DFT results

When Ba2Ni (No. 166) is calculated with r2SCAN, the near-Fermi-level density of states (DOS, window half-width ≈ 0.4 eV) is 0.649 states/eV per atom and the highest Gamma-point phonon wavenumber of the calculated cell is 110.0 cm-1.
We ran HSE06 on Cu3Au-type Ni3Mn (on the lattice of Ni3Pd) and found that its near-Fermi-level density of states (DOS, window half-width ≈ 0.2 eV) is 0.366 states/eV per atom, its spin polarization around the Fermi energy is -47.29 % and its max. atomic spin moment ms is 4.072 μ_B. Measurements on unstrained Ni3Mn (Cu3Au type, ordered, Pm-3m) find an ordered moment of 3.18 μB (for Mn, 298 K, neutron diffraction).
We ran TM on TiTa2C3 (Immm) and found that its near-Fermi-level density of states (DOS, window half-width ≈ 0.2 eV) is 0.298 states/eV per atom.
When CuIr3 (No. 65) is calculated with PET-OMat-S (machine-learned potential), the lowest zone-centre optic mode frequency (negative when imaginary) is 58.09 cm-1.
When TiMoS3Se (No. 156) is calculated with rVV10, the formation enthalpy is -1.03 eV atom⁻¹.
When SrCuGe (No. 194) (+1.6% biaxial strain in the (11-20) plane, other dimensions held) is calculated with PET-MAD-S 1.6 (machine-learned potential) (remark: without LO-TO splitting), the maximum zone-center phonon frequency (no LO-TO splitting) is 198 cm-1.
When Y2ZnGeN4 (No. 82) is calculated with r2SCAN (remark: without LO-TO splitting), the maximum zone-center phonon frequency (no LO-TO splitting) is 679 cm-1.
We ran PBEsol+DMFT on Ta2Fe2MoNi (C2/m) and found that its calculated E_gap is 0.00 eV.